DFT results

Task: estimate the HSE06 + transition-state theory with a kT/h prefactor result for V_O near the interface of HfO2/SiO2 on Si0.5Ge0.5(001) pseudomorphically strained to Si (0.3 Å into the Si0.5Ge0.5 from interface 1, the upper (001) face of Si0.5Ge0.5 against SiO2, total charge 0, reaction: Si-Si + HF → Si-F + H-Si) (remark: one path at one site in one model; an end point may not be fully relaxed; more than one step, with one saddle converged; not checked against measurements).
Answer: log10 of the zero-point-corrected forward rate per second (at 125 °C) 0.5, log10 of the zero-point-corrected forward rate per second (at 400 °C) 5.8, log10 of the zero-point-corrected reverse rate per second (at 125 °C) -9.2 and log10 of the zero-point-corrected reverse rate per second (at 400 °C) 0.1

Q: What does DD-r²SCAN give for an O interstitial defect in AlN (net spin 1 μB at charge -1 and 0 μB at charge -2, in a metastable form at charge -1) (remark: one charge is never the lowest (negative U))?
A: The mass-weighted displacement ΔQ between the charge states (-1/-2) is 2.42 amu^½ Å and the largest displacement of an atom between the charge states (-1/-2) is 0.35 Å.

Q: What does DFT-r2SCAN give for an O atom (bonded to 1 Ga and 3 Zn; 3.08 Å from the defect) at an O vacancy (charge 0; the missing O was bonded to 4 Zn; nearest metals Zn at 1.5 Å, Zn at 1.8 Å, Zn at 1.9 Å, Zn at 2.5 Å and Zn at 3.3 Å) in amorphous Ga-Zn oxide (Ga:Zn = 1:5) (remark: such values missed their lab check; a learned potential made the glass)?
A: The quadrupole coupling C_Q of ¹⁷O is -3.04 MHz and the field-gradient asymmetry η is 0.11.

Task: estimate the LAK on r²SCAN geometries result for a Ga atom (neighbours O at 1.86, 1.87, 1.88 and 1.89 Å; nearest metal Ga at 2.98 Å; 3.97 Å from the defect) at an O vacancy with one H 3.0 Å away (charge 0; as H on metal; the missing O was bonded to 2 In, 1 Ga and 1 Zn; the metals nearest to the vacant site are In at 2.0 Å, In at 2.1 Å, In at 2.5 Å, Zn at 2.6 Å and Ga at 3.2 Å) in amorphous In-Ga-Zn oxide (In:Ga:Zn = 3:1:1) (remark: a learned potential made the glass; this form is never the stable one in HSE06).
Answer: net s spin on the atom (in its PAW sphere) 0.003 electrons, net p spin on the atom (in its PAW sphere) 0.004 electrons and net d spin on the atom (in its PAW sphere) 0.002 electrons

Task: estimate the HSE06 on r²SCAN+rVV10 geometries result for wurtzite Al0.75Sc0.25N co-doped with Mg (2.08% of cation sites) and Hf (2.08% of cation sites) (stress-free, one quasi-random Al34Sc12HfMgN48 cell, lowest unconstrained path found for polarization reversal in 48 formula units) (remark: not checked against measurements).
Answer: switching barrier 66.5 meV per formula unit

Q: What does rev-vdW-DF2 give for (CH3)2NNH2* → CH3N(CH2)NH2* + H* on Ru(0001) at a MeCp precoverage of 1.9 nm⁻² (1.59 nm² cell)?
A: The C-H distance in the transition state (breaking bond) is 1.41 Å, the magnitude of the transition state's imaginary frequency (rigid slab) is 843 cm-1, the net Bader charge on the adsorbate in the transition state is -0.04 e and the zero-point correction to the forward barrier is -0.15 eV.

Task: estimate the r²SCAN+rVV10 result for a C atom (bonded to 3 H and C; one of 2 alike) of intact adsorbed iPrOH on fluorine-terminated m-HfO2(001) with a bridging F density of 7.6 nm⁻² (coverage 0.95 per nm²) (remark: one of several forms of this termination; the surface is metastable, as it has a lower form).
Answer: bond length C-H 1.09 Å, bond length C-C 1.51 Å and height above the adsorbate-free surface's top heavy atom 2.8 Å

Q: What does vdW-DF2 give for RuCp2 adsorbed on TiN(111), with a full layer of F in the places of the next N (coverage 1.08 per nm², intact) (remark: not checked against measurements; an idealized termination)?
A: The adsorption energy (negative if bound) is -0.45 eV.

Q: What does DFT (LDA) give for polar orthorhombic (Pca21) ZrO2 with Ca on 3.12% of the cation sites, compensating vacancies on 1.56% of the O sites and uncompensated vacancies on 3.12% of the O sites (stress-free, one quasi-random Zr31CaO61 cell, uniform polarization reversal with oxygen crossing the cation planes, through Pbcm) (remark: the same calculation in r2SCAN+rVV10 missed its lab check; real films switch at far lower fields)?
A: The intrinsic coercive field from the path's steepest slope (forward) is 13.3 MV/cm and the intrinsic coercive field from the path's steepest slope (backward) is 12.5 MV/cm.

Task: estimate the harmonic transition-state theory on rev-vdW-DF2 result for Al(C2H5)2I* → Al(C2H5)I* + C2H5* on the Al/Cu-terminated θ-CuAl2(101) surface (remark: this method missed its lab check on barriers; a bond is so stretched that an adsorbate may be little more than its pieces; the barrier may be far too high, as the path may not begin at the reactant's lowest pose; no saddle was found on the path).
Answer: log10 of the forward rate constant in s⁻¹ (200 °C) 7.4, log10 of the forward rate constant in s⁻¹ (300 °C) 8.4 and log10 of the forward rate constant in s⁻¹ (400 °C) 9.1

Q: What does r²SCAN+rVV10 give for one triplet O2 molecule in amorphous SiOₓ with x = 1.5 (modelled as Si44O66) (at one cell's lowest site, centred 2.82 Å from the nearest atom of the undisturbed glass, closest contact O to O 2.83 Å) (remark: not checked against measurements; the glass is a bond-switching model; the search can miss sites where the gas takes an electron or reacts)?
A: The solution energy (from the free gas, negative if bound) is -0.32 eV and the zero-point correction to the solution energy is 0.03 eV.

Task: estimate the r²SCAN+rVV10//rev-vdW-DF2 result for Co(tmeda)Cl2(ads) + SiCl3(ads) → Co(tmeda)Cl(ads) + SiCl4(ads) on CoSi2(111) with Si termination (tmeda: tetramethylethylenediamine) (remark: this method puts whole depositions too far uphill).
Answer: reaction energy (each species adsorbed separately) 0.92 eV